First-principles data

With a photodiode's simulation (drift-diffusion, with HSE06's gap and AMSET on r2SCAN's bands), we obtain for monoclinic Na2ZnO2 (P2_1/c, no. 14) a quantum efficiency at 248 nm of 100 %.

With PBEsol, with independent particles, we obtain for orthorhombic Ba5Au4 (Cmce, no. 64) (gap: HSE06, wavelength: 248, period: 100, width: 30, height: 150) a film's refractive index n at 248 nm of 1.74 and a film's extinction coefficient k at 248 nm of 1.93.

Calculations on HfTaN (P-3m1) (spin-orbit: if heavy) with Ziman's formula (on r2SCAN's electron-phonon coupling, with PBEsol's spin-orbit correction) yield a rise of the phonon-limited resistivity with temperature at 300 K in r2SCAN, with any correction for spin-orbit coupling of 0.399 % per K.

With HSE06 hybrid DFT, we obtain for triclinic KLi3TiO4 (P-1, no. 2) a computed least direct gap of 6.52 eV.

As measured, MoSe2 (P63/mmc) has a band gap of 1.1 eV (layer-type). Calculations on 2H-MoSe2 with G0W0 with spin-orbit coupling yield a computed band gap of 1.3 eV.

With r2SCAN+rVV10, we obtain for orthorhombic NaSi2P3 (Cmc2_1, no. 36) a formation energy of -0.3 eV/atom.

With r2SCAN, quasi-harmonic to first order, we obtain for rhombohedral Fe3Ni2 (R-3m, no. 166) a mean linear thermal expansion at 300 K by r2SCAN of 10.8 10⁻⁶/K, a mean linear thermal expansion from 300 to 1000 K by r2SCAN of 11.5 10⁻⁶/K, a mean Grüneisen parameter at 300 K by r2SCAN of 1.71 and a thermal pressure coefficient at 300 K by r2SCAN of 5.84 MPa/K.

Calculations on a (10-11)-oriented surface of hexagonal Hf2S (P6_3/mmc, no. 194) with r2SCAN meta-GGA yield a surface energy of 1.9 J/m2.

With DFT (PBEsol), we obtain for tetragonal ScZr2In (I4/mmm, no. 139) a computed band gap of 0.0 eV.

Calculations on triclinic GdCuW2O8 (P-1, no. 2) with r2SCAN+U with the gap of HSE06, with independent particles yield a film's extinction coefficient k at 248 nm of 0.16 and a film's refractive index n at 248 nm of 2.17.

With r2SCAN meta-GGA, we obtain for a (11-20)-oriented surface of rhombohedral V3MoO6 (R3, no. 146) a surface energy of 1.6 J/m2.

Calculations on the (100) surface of Sr4GeN4 (P21/c) with r2SCAN meta-GGA yield a surface energy of 0.9 J/m2.

When Ti3AlC2 (P63/mmc) is measured, the density is 4.21 g/cm³. Calculations on Ti3AlC2 MAX phase with r2SCAN+rVV10 yield a density of 4.28 g/cm³, an energy above competing phases of -9 meV/atom, a cohesive energy of 6.55 eV/atom and a states at Fermi level of 0.28 per eV per atom.

With r2SCAN+rVV10, we obtain for a (001)-oriented surface of monoclinic Ba2GeP2 (P2_1/c, no. 14) a surface energy of 0.7 J/m2.

With HSE06 hybrid DFT, we obtain for monoclinic HgTeO4 (P2/c, no. 13) a volume of 15 Å³/atom.

With r2SCAN meta-GGA, we obtain for monoclinic Ag2In2Te3S (C2, no. 5) an electron-phonon coupling λ with 0.1 holes per atom in r2SCAN of 0.38, a logarithmic mean energy of the phonons that couple with 0.1 holes per atom in r2SCAN of 6.2 meV, a superconducting temperature by anisotropic theory with 0.1 holes per atom in r2SCAN of 0.2 K and a superconducting temperature with 0.1 holes per atom in r2SCAN of 0.2 K.

Calculations on Sc2SO6 (P212121) with r2SCAN meta-GGA yield a bulk modulus of 182 GPa.

Calculations on a (101)-oriented surface of triclinic BaP8 (P-1, no. 2) with r2SCAN meta-GGA yield a surface energy of 0.5 J/m2.

With Boltzmann equation in r2SCAN+U, we obtain for tetragonal MgCoO2 (P4/mmm, no. 123) (temperature: 300) (remark: without scattering by spins) a mean lattice thermal conductivity in r2SCAN+U at 300 K of 28.3 W/(m K), a lattice thermal conductivity in its worst direction at 300 K by the Boltzmann equation in r2SCAN+U of 25.19 W/(m K) and a ratio of the best direction's lattice thermal conductivity to the worst's at 300 K by the Boltzmann equation in r2SCAN+U of 1.28.

Calculations on triclinic DyPSe4 (P-1, no. 2) with HSE06 hybrid DFT yield a volume of 31 Å³/atom.

Calculations on tetragonal KTlCl4 (I4_1/a, no. 88) with r2SCAN+rVV10 yield a magnetic moment of 0.0 μB/atom.

Calculations on Cd3ZnTe4 (I-42m) with HSE06 hybrid DFT yield a computed band gap of 1.7 eV.

Calculations on tetragonal Sr2AlSbO6 (I4/m, no. 87) with r2SCAN+rVV10 yield a volume of 12 Å³/atom.

Experiment gives BaF2 (fluorite, Fm-3m) a surface energy of 0.28 J/m² (controlled cleavage). Calculations on a (110)-oriented surface of cubic BaF2 (Fm-3m, no. 225) with r2SCAN meta-GGA yield a surface energy of 0.5 J/m2.

Calculations on orthorhombic ZnSiAsP (I2_12_12_1, no. 24) with r2SCAN+rVV10 yield a bulk modulus of 87 GPa.

Calculations on Sc2MoO6 (P321) with PBE0 yield a computed band gap of 4.5 eV.

With r2SCAN, quasi-harmonic to first order, we obtain for V6CoNi (Pm-3) a mean linear thermal expansion at 300 K by r2SCAN of 7.0 10⁻⁶/K, a mean linear thermal expansion from 300 to 1000 K by r2SCAN of 7.6 10⁻⁶/K, a mean Grüneisen parameter at 300 K by r2SCAN of 1.46 and a thermal pressure coefficient at 300 K by r2SCAN of 4.54 MPa/K.

With r2SCAN meta-GGA, we obtain for cubic NaIr4Sb12 (Im-3, no. 204) a formation energy of -0.4 eV/atom.

Calculations on rhombohedral ZrSiO3 (R-3, no. 148) with phonons at Γ and the response to a field (r2SCAN+U+rVV10) yield a static permittivity, as AMSET was given it of 13.1 and a polar phonon's effective energy of 77 meV.

Calculations on Y4GeS3 (R-3m) with G0W0@r2SCAN yield a lifetime of electrons at 2 eV by G0W0 of 5.9 fs, an inelastic mean free path of electrons at 2 eV by G0W0 of 3.1 nm, an inelastic mean free path of electrons at 5 eV by G0W0 of 0.7 nm, a lifetime of holes at 2 eV by G0W0 of 5.3 fs and an inelastic mean free path of holes at 2 eV by G0W0 of 1.3 nm.

Calculations on pyroxene CaZnGe2O6 with r2SCAN meta-GGA yield a lattice thermal conductivity in its best direction at 300 K by the Boltzmann equation in r2SCAN of 5.59 W/(m K).

With r2SCAN meta-GGA, we obtain for a (11-20)-oriented surface of γ2-Mn5Al8 (R3m, no. 160) a surface energy of 1.4 J/m2.